Relaxed structures from a DFT study of these cases:
- an N vacancy with added H and F near the interface of Al2O3 on GaN(0001)
- an N vacancy near the interface of Al2O3 on GaN(0001)

They can include metastable forms and reference structures, such as a clean host or a free molecule. Learned potentials proposed many of the starting structures, and made any amorphous part.

A periodic cell (Al52FGa75H5N74O79, charge +2, net moment 1 μB), relaxed in r2SCAN:
286
Lattice="11.4785 0 0 -0.4415 11.47 0 -0.3313 -0.3754 23.6772" pbc="T T T"
N 7.855 5.49 0.037
N 8.733 2.45 0.11
N 2.517 3.997 0.07
N 10.947 4.777 0.143
N 0.79 10.081 0.051
N 6.535 0.165 0.234
N 0.329 1.68 0.192
N 4.747 6.256 0.179
N 6.962 8.549 0.156
N 3.905 9.356 0.204
N 1.68 7.053 0.261
N 10.042 7.827 0.301
N 9.152 10.887 0.288
Ga 5.156 1.476 0.67
Ga 2.151 2.186 0.695
Ga 7.348 3.73 0.672
Ga 4.306 4.454 0.741
Ga 2.542 10.62 0.748
Ga 10.466 2.995 0.772
Ga 1.223 5.232 0.804
Ga 9.565 5.999 0.806
Ga 6.555 6.745 0.774
Ga 3.477 7.563 0.823
Ga 0.339 8.348 0.84
Ga 5.67 9.822 0.831
Ga 10.961 11.331 0.804
Ga 8.293 0.726 0.852
Ga 8.68 9.082 0.888
N 5.178 1.431 2.664
N 2.103 2.187 2.669
N 10.491 2.957 2.723
N 7.389 3.718 2.676
N 4.302 4.474 2.707
N 6.528 6.777 2.734
N 2.533 10.612 2.712
N 10.944 11.364 2.746
N 8.28 0.681 2.78
N 1.221 5.25 2.752
N 9.601 6.005 2.756
N 3.431 7.55 2.766
N 0.347 8.318 2.779
N 8.715 9.083 2.812
N 5.646 9.845 2.768
Ga 3.426 0.926 3.335
Ga 5.634 3.201 3.326
Ga 2.546 3.956 3.343
Ga 4.762 6.254 3.34
Ga 6.501 0.176 3.364
Ga 0.345 1.686 3.353
Ga 8.715 2.472 3.368
Ga 10.926 4.734 3.37
Ga 7.831 5.485 3.358
Ga 1.665 7.031 3.388
Ga 10.045 7.792 3.381
Ga 6.95 8.558 3.405
Ga 3.866 9.352 3.358
Ga 0.788 10.105 3.393
Ga 9.168 10.874 3.398
N 6.507 0.168 5.319
N 3.415 0.917 5.303
N 0.335 1.676 5.318
N 8.724 2.45 5.331
N 5.634 3.205 5.295
N 2.539 3.952 5.309
N 10.917 4.726 5.33
N 7.84 5.497 5.318
N 4.761 6.263 5.3
N 10.043 7.792 5.34
N 3.861 9.35 5.315
N 0.772 10.095 5.344
N 1.654 7.021 5.362
N 6.955 8.572 5.356
N 9.169 10.864 5.353
Ga 5.176 1.43 5.942
Ga 7.394 3.719 5.95
Ga 4.309 4.477 5.913
Ga 1.205 5.205 5.921
Ga 6.526 6.776 5.942
Ga 3.455 7.556 5.889
Ga 0.315 8.32 5.945
Ga 8.272 0.664 5.961
Ga 2.093 2.173 5.962
Ga 10.489 2.938 5.966
Ga 9.597 6.008 5.958
Ga 8.73 9.076 5.977
Ga 5.628 9.86 5.951
Ga 2.534 10.613 5.961
Ga 10.931 11.371 5.983
N -0.096 -0.122 7.946
N 8.27 0.648 7.925
N 5.16 1.431 7.898
N 2.079 2.169 7.935
N 10.498 2.927 7.938
N 7.398 3.721 7.911
N 4.301 4.491 7.871
N 1.194 5.2 7.918
N 9.597 6.009 7.922
N 6.53 6.793 7.896
N 3.444 7.558 7.86
N 0.332 8.293 7.937
N 8.753 9.067 7.942
N 5.617 9.869 7.91
N 2.514 10.604 7.921
Ga 1.678 7.004 8.232
Ga 8.717 2.429 8.537
Ga 5.621 3.209 8.503
Ga 2.565 3.943 8.513
Ga 10.876 4.72 8.547
Ga 4.765 6.275 8.47
Ga 6.955 8.597 8.506
Ga 3.851 9.349 8.511
Ga 6.491 0.189 8.564
Ga 3.413 0.906 8.569
Ga 0.325 1.642 8.61
Ga 7.831 5.509 8.55
Ga 10.055 7.768 8.601
Ga 0.772 10.069 8.604
Ga 9.173 10.864 8.574
F 1.966 6.694 10.262
N 5.608 3.233 10.442
N 4.775 6.301 10.404
N 6.937 8.647 10.448
N 6.45 0.249 10.531
N 3.389 0.892 10.536
N 8.714 2.433 10.483
N 2.592 3.931 10.49
N 10.839 4.725 10.54
N 7.808 5.515 10.524
N 3.823 9.363 10.463
N 9.182 10.872 10.533
N 0.31 1.615 10.618
N 10.059 7.753 10.573
N 0.764 10.03 10.572
Ga 7.374 3.701 11.047
Ga 1.155 5.008 11.026
Ga 10.438 2.892 11.148
Ga 4.364 4.54 11.064
Ga 6.514 6.84 11.072
Ga 3.654 7.629 11.14
Ga 8.713 9.096 11.058
Ga 5.615 9.93 11.086
Ga 8.25 0.658 11.192
Ga 5.103 1.521 11.199
Ga 2.098 2.154 11.165
Ga 2.504 10.588 11.193
Ga 9.515 6.017 11.29
Ga -0.555 11.261 11.299
Ga 0.284 8.303 11.398
H 8.294 0.593 12.725
O 1.093 5.049 12.844
O 6.489 7.349 12.846
O 7.302 3.337 12.871
O 4.795 4.796 12.885
O 3.802 7.473 12.936
O 8.912 8.934 12.899
O 5.242 9.978 12.891
O 4.661 2.011 12.995
O 1.814 2.427 12.99
O 10.4 3.003 13.086
O 9.009 6.12 13.144
O -0.283 10.631 13.135
O 2.505 10.796 13.072
O 0.139 7.908 13.373
Al 5.619 3.346 13.749
Al 8.033 7.609 13.685
Al 0.527 3.561 13.807
Al 5.23 8.382 13.849
Al 8.728 2.904 13.891
Al 4.02 6.001 13.957
Al 0.812 6.378 13.984
Al 10.326 9.163 13.992
Al 4.097 10.923 13.982
Al 1.138 11.214 14.277
Al 2.969 2.399 14.381
O 8.667 1.332 14.753
O 2.409 6.189 14.778
O -0.276 5.229 14.873
Al 9.334 5.742 14.938
O 6.897 8.626 14.865
H 1.833 9.12 14.894
O 5.572 0.45 15.005
O 4.126 3.703 14.975
O 4.148 9.42 14.993
O 3.122 0.732 15.111
O 5.033 6.858 15.099
O 9.554 7.658 15.091
O 0.438 0.704 15.241
O 6.637 2.977 15.228
O 8.947 4.033 15.174
O 9.439 10.246 15.218
O 1.438 3.076 15.291
O 1.133 9.634 15.339
Al 10.149 0.517 15.411
Al 7.042 1.178 15.594
O 7.503 5.961 15.633
Al 7.93 9.638 15.936
Al 6.473 7.319 16.158
Al 7.439 4.234 16.286
Al 4.534 0.846 16.505
Al 2.472 6.489 16.518
Al 0.687 2.031 16.637
O 7.283 11.109 16.562
Al 4.334 3.967 16.729
Al -0.127 5.185 16.687
Al 4.103 9.185 16.71
O 10.354 1.578 16.798
O 0.742 6.722 16.812
O 9.729 5.871 16.939
O 2.69 8.171 16.921
Al 9.583 7.651 17.042
Al 1.012 8.875 17.03
O 7.938 8.29 17.09
O 6.17 1.446 17.207
O 3.82 2.36 17.25
O 5.911 4.541 17.366
O 3.183 5.182 17.424
O 5.35 8.079 17.381
O 10.751 8.955 17.394
O 0.173 3.664 17.481
O 3.995 10.776 17.48
O 8.507 3.853 17.757
Al 9.509 2.465 18.032
Al 7.148 0.361 18.089
O 1.545 1.391 18.11
O 1.563 9.796 18.506
Al 9.046 5.384 18.698
O 8.504 1.181 18.751
Al 3.289 2.305 18.951
O 9.694 7.261 18.981
Al 5.076 7.682 19.095
Al 10.28 9.328 19.117
Al 1.556 -0.038 19.197
Al 5.883 4.64 19.211
O 5.919 10.792 19.264
O -0.616 11.043 19.284
Al 0.321 3.509 19.37
O 2.15 3.664 19.389
O 10.712 5.001 19.382
Al 2.928 5.312 19.402
O 4.637 6.013 19.404
O 1.659 6.637 19.442
O 8.692 10.136 19.355
Al 4.108 10.658 19.404
O 10.571 2.235 19.453
O 3.758 8.819 19.462
O 3.396 0.592 19.601
Al 9.884 0.522 19.684
O 4.801 3.263 19.653
O 7.531 5.219 19.7
Al 1.96 8.431 19.711
Al -0.212 6.681 19.838
O 6.513 8.091 19.949
Al 7.13 9.684 19.877
O 0.11 8.501 20.087
O 1.582 -0.296 21.136
O 6.732 2.083 21.327
O 0.518 3.651 21.297
O 3.04 5.146 21.31
O 3.978 10.623 21.346
O 9.34 0.642 21.409
Al 5.234 2.927 21.549
O 5.799 4.768 21.514
O 2.036 8.633 21.509
O 3.403 2.28 21.555
O 8.961 3.857 21.575
O 10.76 6.307 21.556
O 7.249 9.761 21.643
Al 3.157 0.456 21.693
Al 7.598 5.13 21.656
O 8.02 6.918 21.732
O 4.832 7.636 21.746
O 10.028 9.265 21.748
Al 0.472 9.592 21.789
Al 8.341 2.133 21.902
Al 2.226 3.64 21.85
Al 6.634 8.07 21.898
Al 10.597 4.513 21.951
Al 4.478 5.892 21.999
Al 3.669 8.999 22.031
Al 8.769 10.486 22.148
Al 9.621 7.528 22.156
H -0.029 1.28 22.848
H 6.241 -0.242 22.89
H 1.35 6.706 22.918
N 5.258 2.856 23.643
N 3.086 0.503 23.657

A periodic cell (Al52FGa75H5N74O79, charge +2, net moment 1 μB), relaxed in r2SCAN:
286
Lattice="11.4785 0 0 -0.4415 11.47 0 -0.3313 -0.3754 23.6772" pbc="T T T"
N 7.854 5.49 0.037
N 8.731 2.45 0.11
N 2.518 3.998 0.069
N 10.946 4.776 0.141
N 0.791 10.081 0.051
N 6.532 0.164 0.235
N 0.328 1.68 0.19
N 4.746 6.256 0.18
N 6.96 8.549 0.158
N 3.905 9.354 0.206
N 1.677 7.052 0.262
N 10.041 7.827 0.304
N 9.152 10.888 0.289
Ga 5.154 1.476 0.669
Ga 2.149 2.187 0.693
Ga 7.346 3.731 0.673
Ga 4.305 4.454 0.743
Ga 2.542 10.62 0.748
Ga 10.464 2.994 0.772
Ga 1.221 5.231 0.804
Ga 9.563 5.998 0.806
Ga 6.553 6.744 0.776
Ga 3.475 7.562 0.824
Ga 0.338 8.348 0.842
Ga 5.668 9.821 0.835
Ga 10.96 11.331 0.803
Ga 8.29 0.725 0.852
Ga 8.678 9.083 0.888
N 5.171 1.431 2.663
N 2.095 2.186 2.667
N 10.482 2.955 2.722
N 7.379 3.718 2.676
N 4.294 4.475 2.708
N 6.517 6.777 2.737
N 2.527 10.611 2.711
N 10.936 11.363 2.745
N 8.271 0.68 2.78
N 1.211 5.248 2.752
N 9.59 6.004 2.755
N 3.421 7.549 2.766
N 0.338 8.317 2.781
N 8.704 9.082 2.812
N 5.637 9.844 2.771
Ga 3.418 0.925 3.334
Ga 5.625 3.202 3.328
Ga 2.538 3.955 3.342
Ga 4.751 6.255 3.345
Ga 6.491 0.175 3.365
Ga 0.337 1.685 3.351
Ga 8.704 2.471 3.367
Ga 10.915 4.733 3.369
Ga 7.82 5.485 3.362
Ga 1.656 7.029 3.388
Ga 10.033 7.791 3.378
Ga 6.94 8.556 3.409
Ga 3.856 9.348 3.362
Ga 0.781 10.106 3.39
Ga 9.159 10.873 3.397
N 6.491 0.166 5.32
N 3.403 0.915 5.302
N 0.32 1.675 5.315
N 8.706 2.449 5.33
N 5.619 3.207 5.297
N 2.526 3.95 5.307
N 10.897 4.723 5.328
N 7.819 5.498 5.322
N 4.739 6.267 5.307
N 10.021 7.789 5.335
N 3.845 9.344 5.32
N 0.76 10.098 5.339
N 1.635 7.019 5.361
N 6.938 8.569 5.359
N 9.154 10.861 5.353
Ga 5.163 1.432 5.942
Ga 4.294 4.48 5.917
Ga 1.186 5.199 5.915
Ga 3.429 7.554 5.905
Ga 0.293 8.322 5.931
Ga 8.257 0.661 5.96
Ga 2.079 2.171 5.957
Ga 10.472 2.935 5.962
Ga 7.377 3.718 5.954
Ga 9.577 6.007 5.958
Ga 6.502 6.776 5.953
Ga 8.712 9.074 5.978
Ga 5.611 9.858 5.956
Ga 2.522 10.611 5.96
Ga 10.917 11.37 5.978
N 11.366 -0.126 7.944
N 8.253 0.642 7.923
N 5.144 1.436 7.898
N 2.061 2.167 7.931
N 10.473 2.916 7.932
N 7.377 3.721 7.915
N 4.281 4.499 7.875
N 1.165 5.189 7.906
N 9.569 6.006 7.924
N 6.492 6.794 7.91
N 3.395 7.557 7.886
N 0.296 8.302 7.91
N 8.729 9.063 7.943
N 5.596 9.866 7.911
N 2.502 10.603 7.92
Ga 1.621 7 8.226
Ga 8.693 2.423 8.537
Ga 5.598 3.215 8.509
Ga 2.545 3.944 8.498
Ga 10.843 4.708 8.545
Ga 4.722 6.285 8.503
Ga 6.932 8.597 8.515
Ga 3.834 9.347 8.534
Ga 6.472 0.188 8.564
Ga 3.398 0.906 8.563
Ga 0.306 1.639 8.602
Ga 7.798 5.512 8.559
Ga 10.033 7.766 8.591
Ga 0.76 10.065 8.581
Ga 9.155 10.858 8.573
F 1.265 6.753 10.248
N 5.576 3.251 10.449
N 4.688 6.343 10.437
N 6.44 0.261 10.527
N 3.374 0.902 10.529
N 8.68 2.419 10.481
N 2.568 3.945 10.474
N 10.774 4.676 10.537
N 7.762 5.528 10.533
N 6.931 8.648 10.457
N 3.847 9.394 10.474
N 9.177 10.86 10.534
N 0.295 1.601 10.613
N 10.064 7.74 10.571
N 0.776 10.008 10.561
Ga 7.35 3.703 11.046
Ga 1.09 4.95 11
Ga 4.333 4.566 11.078
Ga 6.452 6.858 11.088
Ga 8.707 9.083 11.062
Ga 5.613 9.939 11.092
Ga 8.233 0.649 11.195
Ga 5.09 1.528 11.192
Ga 2.083 2.155 11.151
Ga 10.401 2.861 11.151
Ga 3.499 7.672 11.215
Ga 2.52 10.594 11.189
Ga 9.485 6.001 11.284
Ga -0.557 11.25 11.289
Ga 0.263 8.332 11.353
H 8.292 0.577 12.728
O 1.075 5.006 12.816
O 7.298 3.332 12.87
O 4.795 4.801 12.902
O 6.525 7.351 12.864
O 8.95 8.919 12.899
O 5.296 10.029 12.906
O 4.651 2.007 12.996
O 1.818 2.396 12.98
O 3.918 7.548 12.989
O 10.397 2.976 13.09
O 9.038 6.109 13.15
O -0.258 10.608 13.119
O 2.524 10.781 13.069
O 0.199 7.855 13.229
Al 8.07 7.595 13.688
Al 5.621 3.338 13.76
Al 0.534 3.524 13.796
Al 8.72 2.902 13.901
Al 4.082 6.061 13.948
Al 0.847 6.343 13.941
Al 5.295 8.435 13.86
Al 10.364 9.156 13.99
Al 4.118 10.945 13.989
Al 1.159 11.197 14.271
Al 2.994 2.372 14.359
O 2.445 6.188 14.733
O 8.682 1.325 14.756
H 1.789 9.06 14.837
O -0.237 5.233 14.871
Al 9.382 5.735 14.939
O 6.94 8.626 14.87
O 5.584 0.488 15.011
O 4.158 3.641 14.986
O 4.215 9.453 15.011
O 3.135 0.705 15.106
O 9.639 7.658 15.078
O 0.461 0.687 15.237
O 6.681 2.984 15.223
O 8.979 4.034 15.175
O 5.062 6.847 15.159
O 9.462 10.247 15.212
O 1.459 3.06 15.276
O 1.091 9.566 15.291
Al 10.171 0.519 15.406
Al 7.063 1.184 15.604
O 7.553 5.976 15.638
Al 7.96 9.647 15.941
Al 6.508 7.324 16.175
Al 7.468 4.244 16.284
Al 4.555 0.854 16.516
Al 2.535 6.5 16.476
Al 0.713 2.032 16.634
O 7.293 11.107 16.567
Al 4.352 3.957 16.728
Al -0.073 5.199 16.683
Al 4.144 9.201 16.719
O 10.38 1.592 16.785
O 0.795 6.746 16.785
O 9.779 5.871 16.936
O 2.735 8.18 16.892
Al 9.618 7.647 17.037
Al 1.032 8.826 17.017
O 7.98 8.29 17.081
O 6.194 1.458 17.216
O 3.834 2.355 17.265
O 5.932 4.539 17.36
O 3.198 5.181 17.404
O 5.394 8.106 17.399
O 10.775 8.948 17.396
O 0.213 3.676 17.478
O 4.019 10.789 17.493
O 8.533 3.862 17.755
Al 9.529 2.467 18.025
Al 7.163 0.363 18.096
O 1.561 1.386 18.107
O 1.574 9.779 18.49
O 8.527 1.182 18.744
Al 9.068 5.385 18.699
Al 3.306 2.304 18.964
O 9.711 7.254 18.98
Al 5.091 7.686 19.101
Al 10.296 9.331 19.112
Al 1.572 -0.049 19.183
Al 5.898 4.642 19.206
O 5.937 10.798 19.276
O -0.602 11.043 19.274
O 10.591 2.237 19.445
Al 0.339 3.513 19.367
O 2.166 3.667 19.389
O 10.729 5 19.389
Al 2.939 5.317 19.393
O 4.648 6.014 19.392
O 1.667 6.641 19.436
O 8.707 10.134 19.357
Al 4.127 10.66 19.413
O 3.77 8.822 19.464
O 3.406 0.587 19.606
Al 9.903 0.526 19.684
O 4.817 3.265 19.654
O 7.545 5.22 19.697
Al 1.971 8.433 19.711
Al -0.201 6.683 19.847
Al 7.145 9.684 19.882
O 6.527 8.093 19.957
O 0.118 8.504 20.092
O 1.591 -0.304 21.13
O 6.738 2.083 21.326
O 0.528 3.652 21.297
O 3.049 5.151 21.305
O 9.351 0.645 21.407
O 3.988 10.622 21.352
O 3.408 2.281 21.549
Al 5.242 2.93 21.549
O 5.806 4.772 21.513
O 2.044 8.629 21.509
O 8.966 3.856 21.574
O 10.767 6.309 21.561
O 7.258 9.762 21.648
Al 3.161 0.454 21.69
Al 7.604 5.132 21.655
O 8.026 6.918 21.735
O 4.838 7.636 21.745
Al 2.234 3.643 21.848
O 10.034 9.265 21.751
Al 0.478 9.589 21.789
Al 8.346 2.133 21.902
Al 10.603 4.512 21.949
Al 6.641 8.071 21.902
Al 4.484 5.892 22.002
Al 3.676 8.998 22.034
Al 8.778 10.489 22.149
Al 9.626 7.53 22.159
H -0.032 1.28 22.846
H 6.237 -0.245 22.892
H 1.347 6.706 22.919
N 5.257 2.857 23.642
N 3.085 0.504 23.654

A periodic cell (Al52FGa75H5N74O79, charge +2, net moment 1 μB), relaxed in r2SCAN:
286
Lattice="11.4785 0 0 -0.4415 11.47 0 -0.3313 -0.3754 23.6772" pbc="T T T"
N 7.854 5.488 0.04
N 8.733 2.451 0.112
N 2.516 3.995 0.069
N 10.946 4.775 0.144
N 0.789 10.079 0.05
N 6.534 0.164 0.235
N 0.328 1.68 0.193
N 4.745 6.255 0.183
N 6.96 8.547 0.158
N 3.904 9.354 0.208
N 1.678 7.052 0.262
N 10.04 7.825 0.301
N 9.151 10.886 0.287
Ga 5.153 1.475 0.671
Ga 2.15 2.186 0.697
Ga 7.345 3.729 0.674
Ga 4.303 4.452 0.745
Ga 2.541 10.62 0.748
Ga 10.465 2.995 0.776
Ga 1.223 5.231 0.805
Ga 9.565 5.997 0.808
Ga 6.553 6.743 0.777
Ga 3.475 7.562 0.827
Ga 0.337 8.347 0.84
Ga 5.669 9.822 0.833
Ga 10.96 11.331 0.802
Ga 8.292 0.725 0.851
Ga 8.679 9.082 0.886
N 5.174 1.432 2.665
N 2.099 2.191 2.672
N 10.489 2.96 2.727
N 7.384 3.718 2.678
N 4.296 4.475 2.711
N 6.524 6.777 2.737
N 2.53 10.615 2.712
N 10.941 11.366 2.745
N 8.277 0.683 2.78
N 1.218 5.252 2.752
N 9.598 6.004 2.758
N 3.427 7.551 2.769
N 0.343 8.319 2.78
N 8.712 9.084 2.811
N 5.643 9.847 2.769
Ga 3.421 0.928 3.338
Ga 5.629 3.203 3.329
Ga 4.757 6.255 3.345
Ga 6.498 0.179 3.363
Ga 0.342 1.688 3.357
Ga 8.712 2.474 3.37
Ga 2.54 3.96 3.351
Ga 10.926 4.736 3.377
Ga 7.828 5.484 3.361
Ga 1.662 7.032 3.39
Ga 10.04 7.792 3.381
Ga 6.946 8.558 3.404
Ga 3.862 9.353 3.36
Ga 0.785 10.107 3.391
Ga 9.166 10.876 3.396
N 6.503 0.173 5.318
N 3.408 0.922 5.307
N 0.33 1.68 5.322
N 8.72 2.455 5.333
N 5.626 3.209 5.298
N 2.528 3.961 5.319
N 10.92 4.731 5.339
N 7.834 5.497 5.32
N 4.752 6.266 5.306
N 10.035 7.79 5.339
N 3.856 9.353 5.318
N 0.767 10.1 5.34
N 1.65 7.027 5.362
N 6.949 8.573 5.354
N 9.165 10.866 5.351
Ga 5.171 1.434 5.942
Ga 4.3 4.479 5.92
Ga 1.202 5.221 5.946
Ga 6.52 6.778 5.941
Ga 3.446 7.561 5.898
Ga 0.308 8.324 5.939
Ga 5.625 9.865 5.948
Ga 8.269 0.667 5.959
Ga 2.086 2.181 5.968
Ga 10.486 2.945 5.972
Ga 7.386 3.72 5.952
Ga 9.593 6.005 5.959
Ga 8.724 9.079 5.97
Ga 2.527 10.616 5.961
Ga 10.928 11.373 5.981
N -0.1 -0.121 7.947
N 8.269 0.651 7.922
N 5.153 1.435 7.898
N 2.071 2.181 7.942
N 10.493 2.935 7.941
N 7.386 3.72 7.914
N 4.286 4.492 7.877
N 9.588 6 7.923
N 6.522 6.795 7.897
N 3.437 7.568 7.869
N 0.312 8.306 7.92
N 8.743 9.069 7.935
N 5.618 9.878 7.904
N 2.507 10.607 7.923
N 1.19 5.232 7.959
Ga 1.667 7.042 8.278
Ga 8.711 2.431 8.539
Ga 5.607 3.213 8.509
Ga 2.549 3.955 8.543
Ga 7.82 5.506 8.549
Ga 4.753 6.275 8.463
Ga 6.947 8.601 8.502
Ga 3.857 9.364 8.514
Ga 6.489 0.198 8.562
Ga 3.406 0.912 8.564
Ga 0.315 1.646 8.606
Ga 10.871 4.723 8.585
Ga 10.04 7.764 8.569
Ga 0.765 10.069 8.599
Ga 9.167 10.864 8.57
F 1.857 7.478 10.334
N 5.586 3.239 10.45
N 4.749 6.298 10.398
N 6.937 8.646 10.445
N 6.454 0.269 10.529
N 3.38 0.89 10.527
N 8.696 2.421 10.482
N 2.559 3.937 10.514
N 7.786 5.509 10.522
N 10.049 7.721 10.542
N 3.872 9.409 10.462
N 9.181 10.86 10.53
N 0.297 1.596 10.611
N 10.801 4.68 10.568
N 0.766 10.001 10.585
Ga 7.358 3.693 11.045
Ga 2.08 2.149 11.147
Ga 4.328 4.539 11.076
Ga 1.134 5.105 11.08
Ga 6.504 6.838 11.064
Ga 3.699 7.672 11.12
Ga 8.711 9.086 11.052
Ga 5.635 9.956 11.091
Ga 8.249 0.655 11.197
Ga 5.089 1.523 11.195
Ga 10.421 2.868 11.152
Ga 2.517 10.589 11.19
Ga 9.503 5.981 11.285
Ga 0.202 8.317 11.34
Ga -0.556 11.254 11.292
H 8.297 0.567 12.729
O 6.495 7.356 12.834
O 7.29 3.328 12.869
O 1.074 4.817 12.913
O 4.778 4.804 12.897
O 3.804 7.52 12.92
O 8.96 8.909 12.886
O 5.266 10.003 12.897
O 4.633 2.018 13.001
O 1.812 2.203 12.998
O 10.385 2.896 13.103
O 9.013 6.117 13.14
O -0.273 10.597 13.116
O 2.512 10.751 13.069
O 0.231 7.805 13.184
Al 8.045 7.605 13.67
Al 0.553 3.327 13.773
Al 5.614 3.348 13.761
Al 5.252 8.407 13.843
Al 8.706 2.89 13.908
Al 4.019 6.049 13.928
Al 0.817 6.25 13.912
Al 10.362 9.152 14.011
Al 4.095 10.92 13.998
Al 1.136 11.199 14.25
Al 3.026 2.324 14.35
O 2.404 6.186 14.746
O 8.661 1.319 14.768
O 6.92 8.623 14.848
H 1.636 8.991 14.776
O -0.3 5.314 14.925
Al 9.358 5.747 14.935
O 5.572 0.472 15.005
O 4.146 3.635 14.982
O 4.195 9.428 15
O 3.136 0.661 15.112
O 5.039 6.868 15.084
O 9.61 7.673 15.08
O 0.439 0.679 15.232
O 6.666 2.977 15.222
O 8.96 4.038 15.169
O 9.435 10.248 15.205
O 1.472 3.016 15.275
O 0.985 9.529 15.261
Al 10.15 0.513 15.413
Al 7.044 1.177 15.605
O 7.518 5.971 15.618
Al 7.934 9.642 15.928
Al 6.478 7.32 16.146
Al 7.453 4.241 16.279
Al 4.543 0.836 16.519
Al 2.475 6.49 16.492
Al 0.702 2.027 16.639
O 7.275 11.099 16.567
Al 4.33 3.95 16.725
Al -0.131 5.218 16.711
Al 4.11 9.183 16.709
O 10.368 1.587 16.789
O 0.755 6.751 16.872
O 2.693 8.179 16.867
O 9.714 5.886 16.966
Al 9.58 7.66 17.05
Al 0.989 8.812 17.018
O 7.937 8.288 17.075
O 6.176 1.447 17.216
O 3.82 2.344 17.26
O 5.912 4.535 17.352
O 3.183 5.181 17.402
O 5.354 8.069 17.376
O 10.735 8.963 17.404
O 0.198 3.678 17.467
O 4.008 10.769 17.488
O 8.511 3.854 17.755
Al 9.513 2.465 18.024
Al 7.153 0.356 18.095
O 1.545 1.38 18.112
O 1.556 9.772 18.483
O 8.514 1.179 18.744
Al 9.045 5.388 18.704
Al 3.295 2.297 18.963
O 9.693 7.274 19.003
Al 5.08 7.675 19.09
Al 10.275 9.321 19.13
Al 1.558 -0.058 19.184
Al 5.886 4.634 19.198
O 5.923 10.794 19.274
O -0.615 11.037 19.289
O 10.577 2.239 19.443
Al 0.328 3.513 19.36
O 2.157 3.662 19.385
O 10.719 5.007 19.372
Al 2.93 5.311 19.399
O 4.64 6.005 19.394
O 8.69 10.138 19.36
Al 4.115 10.65 19.407
O 1.666 6.634 19.456
O 3.76 8.813 19.452
O 3.398 0.579 19.6
Al 9.89 0.524 19.683
O 4.81 3.258 19.652
O 7.528 5.216 19.699
Al 1.963 8.428 19.71
Al -0.208 6.683 19.845
O 6.513 8.09 19.949
Al 7.13 9.682 19.882
O 0.117 8.502 20.096
O 1.587 -0.308 21.131
O 6.734 2.082 21.33
O 0.52 3.653 21.292
O 3.046 5.14 21.309
O 3.982 10.616 21.348
O 9.343 0.644 21.408
O 3.402 2.275 21.547
Al 5.236 2.928 21.549
O 5.799 4.766 21.521
O 2.042 8.627 21.51
O 8.962 3.856 21.574
O 10.759 6.302 21.558
O 7.248 9.757 21.648
Al 3.157 0.449 21.689
Al 7.596 5.128 21.657
O 8.017 6.914 21.733
O 4.832 7.631 21.747
O 10.026 9.262 21.746
Al 2.227 3.637 21.849
Al 0.475 9.585 21.787
Al 8.342 2.133 21.904
Al 6.633 8.066 21.9
Al 10.599 4.51 21.953
Al 4.478 5.888 22.005
Al 3.671 8.995 22.036
Al 8.77 10.486 22.145
Al 9.619 7.525 22.155
H -0.031 1.282 22.849
H 6.238 -0.243 22.891
H 1.35 6.705 22.919
N 5.255 2.855 23.645
N 3.084 0.502 23.656
